{"formula": "W(110) (clean surface)", "case": "bis(cyclopentadienyl)dihydridomolybdenum adsorbed on a full inhibitor layer of aniline (bound by aniline → C6H6N* + ½ H2; 2.7 per nm²), less one molecule per cell,, 1.48 nm² cell", "xc": "optB88-vdW//r2SCAN+rVV10", "remark": "not checked against measurements", "molecular adsorption energy (negative if bound) [eV]": -1.56}
{"formula": "HfO2(-111) (monoclinic, hydroxylated, terminal OH 2.3/nm², bridging OH 2.3/nm²)", "case": "reaction MoCl5 → MoCl4* + Cl*, 1.31 nm² cell, gas at 10 Pa", "xc": "transition-state theory on ωB97M-V//r2SCAN+rVV10", "remark": "r2SCAN+rVV10 missed its lab check on sticking probabilities; a higher saddle may lie on the way; an unconfirmed saddle; from a constrained structure, not a true saddle; includes a rearrangement of the surface; other bonds change too; the product can fall back, so it assumes a further step that takes 1 s; the saddle covers only part of the step; the saddle may be that of another motion", "log10 of the net rate per site in s⁻¹, ignoring competing reactions (150 °C)": 4.2, "log10 of the net rate per site in s⁻¹, ignoring competing reactions (250 °C)": 4.1, "log10 of the net rate per site in s⁻¹, ignoring competing reactions (350 °C)": 4.1, "log10 of the net rate per site in s⁻¹, ignoring competing reactions (450 °C)": 3.9}
{"formula": "0.50 ML O/Mo(110) in the (2×1) phase (3-fold hollow sites)", "case": "reaction Hf(NEtMe)4 → C12H31HfN4* + H* (by C-H scission, on the surface's metal atoms; Hf(NEtMe)4 = tetrakis(ethylmethylamido)hafnium), 1.12 nm² cell", "xc": "optB88-vdW//r2SCAN+rVV10", "remark": "r2SCAN+rVV10 missed its lab check on barriers; crowded by its periodic images; other bonds change too", "activation barrier (from the adsorbed state) [eV]": 0.35, "transition-state energy (relative to the separated reactants) [eV]": -2.33}
{"formula": "Cu(111) (clean surface)", "case": "reaction [C4H11O3Si]* + Ru(tmm)(CO)3 → [C4H11O3Si]Ru(tmm)(CO)2* + CO (Ru(tmm)(CO)3 = tricarbonyl(trimethylenemethane)ruthenium) at a full inhibitor layer of butyltrihydroxysilane (bound by Si(nBu)(OH)3 → SiC4H11O3* + ½ H2; 5.4 per nm²), 1.48 nm² cell", "xc": "rev-vdW-DF2//r2SCAN+rVV10", "remark": "not checked against measurements; from a constrained structure, not a true saddle; the reference layer relaxed to a lower form", "transition-state energy (relative to the separated reactants) [eV]": 6.28, "activation barrier (from the adsorbed state) [eV]": 6.50}
{"formula": "a-Ta2O5 (4.7 OH nm⁻²) bearing Mo(cht)(CO)2* from Mo(cht)(CO)3 → Mo(cht)(CO)2* + CO", "case": "reaction Mo(cht)(CO)2* + H2 → MoH(CO)2(cht·H)* (with further changes of bonds), 1.27 nm² cell", "xc": "r2SCAN+rVV10", "remark": "one patch of a glass that a learned potential made; other bonds change too; the slab has a lower form", "Bader charge of the reacting Mo atom at the transition state [e]": 1.52, "Bader charge of the reacting C atom at the transition state [e]": -0.18}
{"formula": "bare Ru(0001) vs. a-SiO2 (4.1 OH/nm²)", "case": "initial uptake of bis(hexafluoroacetylacetonato)copper with no inhibitor, precursor at 10 Pa", "xc": "transition-state theory on r2SCAN+rVV10 (no better than guessing on published processes)", "remark": "this method missed its lab check on sticking probabilities; first steps on ideal surfaces, not a film's selectivity; one patch of a glass that a learned potential made; the limits are for a further step that takes 1 s or no time; the slab has a lower form; this approach missed its lab check on selectivity; uptake on Ru(0001) may be too high", "lower limit of log10 of the uptake rate on Ru(0001) over that on SiO2 (150 °C)": 0.0, "upper limit of log10 of the uptake rate on Ru(0001) over that on SiO2 (150 °C)": 3.2}
{"formula": "amorphous SiO2 with 4.1 OH per 100 Å² of surface", "case": "reaction O-H* + HfCl4 → O-HfCl3* + HCl at a full inhibitor layer of phenol (bound by phenol + OH* → C6H5O* + H2O; 4.1 per nm²), less one molecule per cell,, 1.45 nm² cell, gas at 10 Pa", "xc": "transition-state theory on r2SCAN+rVV10", "remark": "not checked against measurements; one patch of a glass that a learned potential made; the slab has a lower form; with estimated vibrations", "log10 of the net rate per site in s⁻¹, ignoring competing reactions (150 °C)": -8.4, "log10 of the net rate per site in s⁻¹, ignoring competing reactions (250 °C)": -7.1, "log10 of the net rate per site in s⁻¹, ignoring competing reactions (350 °C)": -6.1}
{"formula": "Ru(0001) (clean surface)", "case": "reaction C4H9S* → C4H9* + S* at a full inhibitor layer of butanethiol (bound by BuSH → C4H9S* + ½ H2; 5.7 per nm²), 1.57 nm² cell", "xc": "transition-state theory on optB88-vdW//r2SCAN+rVV10", "remark": "r2SCAN+rVV10 missed its lab check on layers' densities and losses; the loss may only thin the layer; the product can fall back, so it assumes a further step that takes 1 s; the products may lie far above their lowest places; with estimated vibrations", "log10 of the net rate per site in s⁻¹, ignoring competing reactions (150 °C)": -2.2, "log10 of the net rate per site in s⁻¹, ignoring competing reactions (250 °C)": -1.9, "log10 of the net rate per site in s⁻¹, ignoring competing reactions (350 °C)": -1.6}
{"formula": "Co(0001) (clean surface)", "case": "reaction MoCl5 → MoCl5* (between the inhibitors) at a full inhibitor layer of ethanol (bound by EtOH → C2H5O* + ½ H2; 5.4 per nm²), 1.47 nm² cell", "xc": "optB88-vdW//r2SCAN+rVV10", "remark": "not checked against measurements; its electronic state is in doubt; the adsorbed precursor is ionized, so this holds only at about one per cell; the inhibitors move aside, over an unknown barrier; the top may be a constrained point on the way into the layer", "activation barrier (from the adsorbed state) [eV]": 0.49}
{"formula": "amorphous Si3N4 with 4.3 NH2 and 4.3 NH per nm², carrying the product of CoCp(CO)2 → Co(C5H5)(CO)* + CO", "case": "reaction Co(C5H5)(CO)* + H2 → Co(C5H5)(CO)(H2) (which leaves the surface, with the co-reactant's H-H bond parted), 1.16 nm² cell, gas at 10 Pa", "xc": "transition-state theory on rev-vdW-DF2//r2SCAN+rVV10", "remark": "not checked against measurements; a lower path may exist; a spin crossing wasn't calculated; a structure isn't fully relaxed; its edge-sharing tetrahedra may be unusually reactive; its electronic state is in doubt; one patch of a glass that a learned potential made; the precursor's own reaction is doubtful; the slab has a lower form", "Arrhenius activation energy of the reaction from the adsorbed state (250 °C) [eV]": 1.11, "log10 of the rate constant of the reaction from the adsorbed state in s⁻¹ (250 °C)": 2.1, "log10 of the reverse rate constant in s⁻¹ (250 °C)": 2.9, "log10 of the reaction probability per collision (250 °C)": -11.3}
{"formula": "amorphous MoO3 with 4.1 OH/nm² (model of the native oxide on Mo)", "case": "reaction Ru(tmm)(CO)3 → Ru(tmm)(CO)2* + CO (Ru(tmm)(CO)3 = tricarbonyl(trimethylenemethane)ruthenium) at a full inhibitor layer of (dimethylamino)trimethylsilane (bound by SiMe3(NMe2) + H* → SiC3H9* + C2H7N; 2.7 per nm²), 1.46 nm² cell", "xc": "optB88-vdW//r2SCAN+rVV10", "remark": "not checked against measurements; one patch of a glass that a learned potential made", "shift of the transition-state energy by the inhibitor (inhibited less uninhibited surface, each at its best site) [eV]": 0.80}
{"formula": "hydroxylated m-ZrO2(-111) with 4.5 × 10¹⁴ bridging OH/cm²", "case": "reaction O-H* + Mo(cht)(CO)3 → O-Mo(CO)3(cht·H)* (Mo(cht)(CO)3 = tricarbonyl(cycloheptatriene)molybdenum), 1.33 nm² cell", "xc": "optB88-vdW//r2SCAN+rVV10", "remark": "r2SCAN+rVV10 missed its lab check on barriers; a lower, reacted state exists; includes a rearrangement of the surface", "activation barrier (from the adsorbed state) [eV]": 0.62}
{"formula": "amorphous Si2N2O with 1.7 NH2, 3.4 OH and 3.4 NH per nm²", "case": "reaction O-H* + Ru(EtCp)2 → O-Ru(EtCp)* + EtCpH (Ru(EtCp)2 = bis(ethylcyclopentadienyl)ruthenium) at a full inhibitor layer of (dimethylamino)trimethylsilane (bound by SiMe3(NMe2) + H* → SiC3H9* + C2H7N; 2.5 per nm²), 1.18 nm² cell", "xc": "r2SCAN+rVV10", "remark": "not checked against measurements; from a constrained structure, not a true saddle; its edge-sharing tetrahedra may be unusually reactive; one patch of a glass that a learned potential made; the slab has a lower form", "transition-state energy (relative to the separated reactants) [eV]": 4.19, "activation barrier (from the adsorbed state) [eV]": 4.86, "shift of the transition-state energy by the inhibitor (inhibited less uninhibited surface, each at its best site) [eV]": 3.01}
{"formula": "amorphous Al2O3 with 7.2 OH per 100 Å² of surface", "case": "MoCl5 adsorbed on a full inhibitor layer of trimethoxy(phenyl)silane (bound by SiPh(OMe)3 + H* → SiC8H11O2* + CH4O; 1.8 per nm²), 1.11 nm² cell", "xc": "transition-state theory on r2SCAN+rVV10", "remark": "not checked against measurements; one patch of a glass that a learned potential made; the slab has a lower form; with estimated vibrations", "Arrhenius activation energy of molecular desorption (400 °C) [eV]": 1.01, "log10 of the prefactor of molecular desorption in s⁻¹ (400 °C)": 18.2, "log10 of the rate constant of molecular desorption in s⁻¹ (250 °C)": 8.5, "log10 of the rate constant of molecular desorption in s⁻¹ (400 °C)": 10.7, "log10 of the rate constant of molecular desorption in s⁻¹ (550 °C)": 12.0}
{"formula": "Si(100) (2×1) reconstructed surface with every dimer atom capped by one H", "case": "reaction Si-H* + Ru(acac)2(CO)2 → Si-Ru(acac)(CO)2* + Hacac (Ru(acac)2(CO)2 = bis(acetylacetonato)dicarbonylruthenium), 2.36 nm² cell", "xc": "r2SCAN+rVV10", "remark": "not checked against measurements", "reaction energy (from the separated reactants to the adsorbed products) [eV]": -0.69, "reaction energy (from the separated reactants to the separated products) [eV]": -0.51, "desorption energy of the gaseous product [eV]": 0.19}
{"formula": "bare cubic-phase TaN(100) with a distortion", "case": "reaction butanal → C4H7O* + H* (by C-H scission, with the H going to the surface's N), 1.54 nm² cell, gas at 10 Pa", "xc": "transition-state theory on r2SCAN+rVV10", "remark": "this method missed its lab check on sticking probabilities; a bond of the adsorbed molecule is much longer than in the gas; its electronic state is in doubt; the ideal slab's distortion is peculiar to this cell", "log10 of the prefactor of the reaction from the adsorbed state in s⁻¹ (250 °C)": 12.3, "log10 of the rate constant of the reaction from the adsorbed state in s⁻¹ (250 °C)": 2.0}
{"formula": "clean (100) surface of TiN", "case": "reaction RuCpEt(CO)2 → Ru(C5H5)Et(CO)* + CO* (RuCpEt(CO)2 = dicarbonyl(cyclopentadienyl)(ethyl)ruthenium) at a full inhibitor layer of acetic acid (bound by AcOH → C2H3O2* + ½ H2; 5.6 per nm²), 1.78 nm² cell, gas at 10 Pa", "xc": "transition-state theory on rev-vdW-DF2//r2SCAN+rVV10", "remark": "not checked against measurements; an unconfirmed saddle; with estimated vibrations", "log10 of the rate constant of the reaction from the adsorbed state in s⁻¹ (250 °C)": -10.0}
{"formula": "Rh(111) (clean surface)", "case": "HfCl4 adsorbed on a full inhibitor layer of (dimethylamino)trimethylsilane (bound by SiMe3(NMe2) → SiC5H14N* + ½ H2; 2.0 per nm²), less one molecule per cell,, 0.99 nm² cell", "xc": "r2SCAN+rVV10", "remark": "not checked against measurements; r2SCAN+rVV10's magnetism here may be an artefact", "molecular adsorption energy (negative if bound) [eV]": -2.47}
{"formula": "Si0.5Ge0.5(100)-(2×1):H (1 H per dimer atom)", "case": "reaction Ge-H* + HfCp(NMe2)3 → Ge-Hf(C5H5)(NMe2)2* + HNMe2 (HfCp(NMe2)3 = (cyclopentadienyl)tris(dimethylamido)hafnium), 1.22 nm² cell, gas at 10 Pa", "xc": "transition-state theory on optB88-vdW//r2SCAN+rVV10", "remark": "r2SCAN+rVV10 missed its lab check on sticking probabilities; one random arrangement of the alloy", "Arrhenius activation energy of the reaction from the adsorbed state (250 °C) [eV]": 0.28, "log10 of the rate constant of the reaction from the adsorbed state in s⁻¹ (250 °C)": 9.9, "log10 of the reverse rate constant in s⁻¹ (250 °C)": 11.3, "log10 of the reaction probability per collision (250 °C)": -1.7}
{"formula": "disordered RuO2 on Ru(0001) with an OH density of 3.8 nm⁻² (ruthenium native-oxide model)", "case": "reaction O-H* + Ru(EtCp)2 → O-Ru(EtCp)* + EtCpH (Ru(EtCp)2 = bis(ethylcyclopentadienyl)ruthenium) at a full inhibitor layer of acetic acid (bound by AcOH + OH* → C2H3O2* + H2O; 3.8 per nm²), less one molecule per cell,, 1.57 nm² cell, gas at 10 Pa", "xc": "transition-state theory on r2SCAN+rVV10", "remark": "not checked against measurements; one patch of a glass that a learned potential made; the reference layer relaxed to a lower form; with estimated vibrations", "log10 of the rate constant of desorption of the gaseous product in s⁻¹ (250 °C)": 9.4, "log10 of the reaction probability per collision (250 °C)": -16.5}